According to DFT-r2SCAN, tetragonal Al4Au3CuLa2 (space group P-4m2, tetragonal) has an absorption cross section per unit volume of a small sphere in water from 400 to 700 nm of 23 μm²/μm³ and an absorption cross section per unit volume of a small sphere in water from 700 to 1350 nm of 6.2 μm²/μm³.

According to DFT-r2SCAN, SrMgGa2Si (space group Imm2) has an absorption cross section per unit volume of a small sphere in water from 400 to 700 nm of 11 μm²/μm³ and an absorption cross section per unit volume of a small sphere in water from 700 to 1350 nm of 5.6 μm²/μm³.

According to DFT-r2SCAN, hexagonal NiCoY (space group P-6m2, hexagonal) has an absorption cross section per unit volume of a small sphere in water from 400 to 700 nm of 12 μm²/μm³ and an absorption cross section per unit volume of a small sphere in water from 700 to 1350 nm of 3.7 μm²/μm³.

According to DFT-r2SCAN, pyrite-type SiP2 (space group Pa-3, cubic) has an absorption cross section per unit volume of a small sphere in water from 400 to 700 nm of 4.3 μm²/μm³ and an absorption cross section per unit volume of a small sphere in water from 700 to 1350 nm of 0.33 μm²/μm³.

At the r2SCAN+rVV10 level, tetragonal Bi2Ca4Sb (space group I-42d, tetragonal) shows an absorption cross section per unit volume of a small sphere in water from 400 to 700 nm of 8.2 μm²/μm³ and an absorption cross section per unit volume of a small sphere in water from 700 to 1350 nm of 10 μm²/μm³.

According to DFT-r2SCAN, cubic U3Si has an absorption cross section per unit volume of a small sphere in water from 400 to 700 nm of 10 μm²/μm³ and an absorption cross section per unit volume of a small sphere in water from 700 to 1350 nm of 2.4 μm²/μm³.

At the DFT-r2SCAN level, tetragonal SnGaAg2Ba (space group P4/nmm, tetragonal) shows an absorption cross section per unit volume of a small sphere in water from 400 to 700 nm of 24 μm²/μm³ and an absorption cross section per unit volume of a small sphere in water from 700 to 1350 nm of 5.0 μm²/μm³.

According to DFT-r2SCAN, tetragonal RhPd2Sb (space group P4/mmm, tetragonal) has an absorption cross section per unit volume of a small sphere in water from 400 to 700 nm of 11 μm²/μm³ and an absorption cross section per unit volume of a small sphere in water from 700 to 1350 nm of 2.9 μm²/μm³.

At the r2SCAN+rVV10 level, tetragonal Sn3Te (space group P4/mmm, tetragonal) shows an absorption cross section per unit volume of a small sphere in water from 400 to 700 nm of 7.3 μm²/μm³ and an absorption cross section per unit volume of a small sphere in water from 700 to 1350 nm of 3.0 μm²/μm³.

At the DFT-r2SCAN level, Y2Ru5InSi2 (space group P4/mbm) shows an absorption cross section per unit volume of a small sphere in water from 400 to 700 nm of 11 μm²/μm³ and an absorption cross section per unit volume of a small sphere in water from 700 to 1350 nm of 6.9 μm²/μm³.

At the DFT-r2SCAN level, NiSn2 (space group P-1) shows an absorption cross section per unit volume of a small sphere in water from 400 to 700 nm of 13 μm²/μm³ and an absorption cross section per unit volume of a small sphere in water from 700 to 1350 nm of 3.6 μm²/μm³.

According to DFT-r2SCAN, tetragonal ZnRu4Nb3 (space group P4/mmm, tetragonal) has an absorption cross section per unit volume of a small sphere in water from 400 to 700 nm of 7.0 μm²/μm³ and an absorption cross section per unit volume of a small sphere in water from 700 to 1350 nm of 2.7 μm²/μm³.

At the DFT-r2SCAN level, tetragonal In5RhLa (space group P4/mmm, tetragonal) shows an absorption cross section per unit volume of a small sphere in water from 400 to 700 nm of 16 μm²/μm³ and an absorption cross section per unit volume of a small sphere in water from 700 to 1350 nm of 4.7 μm²/μm³.

According to DFT-r2SCAN, Rh6Sn5B2 (space group P-62m) has an absorption cross section per unit volume of a small sphere in water from 400 to 700 nm of 13 μm²/μm³ and an absorption cross section per unit volume of a small sphere in water from 700 to 1350 nm of 6.3 μm²/μm³.

At the DFT-r2SCAN level, tetragonal NbSrO3 (space group P4/mbm, tetragonal) shows an absorption cross section per unit volume of a small sphere in water from 400 to 700 nm of 12 μm²/μm³ and an absorption cross section per unit volume of a small sphere in water from 700 to 1350 nm of 51 μm²/μm³.

According to DFT-r2SCAN, cubic PdNi4Mn (space group F-43m, cubic) has an absorption cross section per unit volume of a small sphere in water from 400 to 700 nm of 14 μm²/μm³ and an absorption cross section per unit volume of a small sphere in water from 700 to 1350 nm of 4.7 μm²/μm³.

At the DFT-r2SCAN level, tetragonal AgY2Ge2 (space group P4/mbm, tetragonal) shows an absorption cross section per unit volume of a small sphere in water from 400 to 700 nm of 13 μm²/μm³ and an absorption cross section per unit volume of a small sphere in water from 700 to 1350 nm of 8.1 μm²/μm³.

According to DFT-r2SCAN, orthorhombic AuCu3La2 (space group Fmmm, orthorhombic) has an absorption cross section per unit volume of a small sphere in water from 400 to 700 nm of 28 μm²/μm³ and an absorption cross section per unit volume of a small sphere in water from 700 to 1350 nm of 3.3 μm²/μm³.

According to DFT-r2SCAN, tetragonal Pa4BaO10 (space group I4/mmm, tetragonal) has an absorption cross section per unit volume of a small sphere in water from 400 to 700 nm of 1.3 μm²/μm³ and an absorption cross section per unit volume of a small sphere in water from 700 to 1350 nm of 12 μm²/μm³.

According to DFT-r2SCAN, cubic Zn2PdRh (space group Fm-3m, cubic) has an absorption cross section per unit volume of a small sphere in water from 400 to 700 nm of 18 μm²/μm³ and an absorption cross section per unit volume of a small sphere in water from 700 to 1350 nm of 6.6 μm²/μm³.

According to DFT-r2SCAN, tetragonal TiZr4N5 (space group I4/m, tetragonal) has an absorption cross section per unit volume of a small sphere in water from 400 to 700 nm of 60 μm²/μm³ and an absorption cross section per unit volume of a small sphere in water from 700 to 1350 nm of 1.2 μm²/μm³.

At the DFT-r2SCAN level, tetragonal RuY2 (space group I4/mcm, tetragonal) shows an absorption cross section per unit volume of a small sphere in water from 400 to 700 nm of 14 μm²/μm³ and an absorption cross section per unit volume of a small sphere in water from 700 to 1350 nm of 5.8 μm²/μm³.

At the DFT-r2SCAN level, SrIrGa4 (space group Cmcm) shows an absorption cross section per unit volume of a small sphere in water from 400 to 700 nm of 17 μm²/μm³ and an absorption cross section per unit volume of a small sphere in water from 700 to 1350 nm of 4.0 μm²/μm³.

At the DFT-r2SCAN level, L12 Ru3Nb shows an absorption cross section per unit volume of a small sphere in water from 400 to 700 nm of 7.4 μm²/μm³ and an absorption cross section per unit volume of a small sphere in water from 700 to 1350 nm of 3.2 μm²/μm³.